Computed values

Crystal	Symmetry	Method	Remark	Result	measured
Mo2 Si3 Ti3	Amm2	DFT (r2SCAN)	the magnetic order is undecided	maximum local magnetic moment 0.13 Bohr magnetons; μ_0M_s 0.04 T; magnitude of the spin polarization at the Fermi level 3 %	-
Bi2 Cu1 O4	P4/ncc	r2SCAN+U+rVV10	-	maximum local magnetic moment 0.65 Bohr magnetons; μ_0M_s 0.00 T; energy advantage of parallel spin alignment over the best alternative arrangement -8 meV per magnetic atom	ordered moment 0.63 μB (for Cu, very low temperature)